Simulation summary

| crystal | space group | theory | calculated Eg (direct) [eV] |
|---|---|---|---|
| CaBe4SiP2 | R-3m | HSE06 | 0.92 |